DFT results

LaAlSi (I41md), Zn substituting for Si, 1 in 10 / DFT (PBEsol) / lattice constant a 4.276 Å / lattice constant c 14.69 Å / mean distance from the doped site to its 3 nearest neighbours 2.438 Å / change in volume per atom 0.702 %
Al₂AsSb (R3m), lead atom occupying an aluminum lattice site (next to 1 As and 3 Sb), substitution level 1/14 / DFT (PBEsol) / lattice constant a 4.212 Å / lattice constant c 20.82 Å / mean distance from the doped site to its 4 nearest neighbours 2.846 Å / change in volume per atom 2.352 %
Mo₂W₂S₃Se₅ (P3m1) / PBE+D3(BJ) / lattice constant a 3.229 Å / lattice constant c 24.98 Å
RbLuSe2 (R-3m), Sb substituting for Se, 1 in 14 / DFT (PBE) / lattice constant a 4.181 Å / lattice constant c 24.17 Å / mean distance from the doped site to its 3 nearest neighbours 3.052 Å / change in volume per atom 1.804 %